First-principles data

Within r2SCAN+rVV10, KGaSe2 (space group C2/c) is found to have a formation energy per atom of -1.08 eV/atom.
Within r²SCAN, Ba$_{2}$NbO$_{6}$Sb (space group R3) is found to have a formation energy per atom of -2.68 eV/atom.
Li$_{2}$O$_{6}$TeW (space group R3) was studied in r2SCAN+rVV10, where its formation energy per atom equals -2.00 eV/atom.
Within r2SCAN+rVV10, strontium nickel silicide (SrNiSi) (space group Pnma) is found to have a formation energy per atom of -0.54 eV/atom.
ordered Mg$_{0.4}$Zn$_{0.6}$Se (space group R3m) was studied in r²SCAN, where its formation energy per atom equals -1.08 eV/atom.
Within r2SCAN+rVV10, titanium indium nitride (TiIn$_{12}$N$_{2}$) (space group P-3m1) is found to have a formation energy per atom of -0.19 eV/atom.
Within PBE0, magnesium tantalum oxide (MgTa$_{2}$O$_{6}$) (space group P-31m) is found to have a formation energy per atom of -2.91 eV/atom.
Within r²SCAN, barium aluminum silicide (BaAlSi) (space group P2$_{1}$3) is found to have a formation energy per atom of -0.37 eV/atom.
AlH$_{2}$Si$_{3}$Th$_{3}$ (space group P-62m) was studied in r²SCAN, where its formation energy per atom equals -0.60 eV/atom.
Within PBE, scandium rhodium phosphide (ScRh$_{6}$P$_{4}$) (space group P-6m2) is found to have a formation energy per atom of -0.88 eV/atom.
Within r²SCAN, cesium ruthenium mercury arsenide (CsRuHgAs) (space group Pmmn) is found to have a formation energy per atom of -0.40 eV/atom.
magnesium platinum silicide (MgPt$_{5}$Si) (space group P4/mmm) was studied in r²SCAN, where its formation energy per atom equals -0.69 eV/atom.
Within r²SCAN, Au2Sn (space group Pnma) is found to have a formation energy per atom of -0.04 eV/atom.
potassium bismuth oxide (KBiO$_{3}$) (space group Cmcm) was studied in r²SCAN, where its formation energy per atom equals -1.26 eV/atom.
Zn3O2(OH)2 (space group P-3m1) was studied in r²SCAN, where its formation energy per atom equals -1.23 eV/atom.
Within r²SCAN, Ni3Ga4Al3 (space group Im-3m) is found to have a formation energy per atom of -0.38 eV/atom.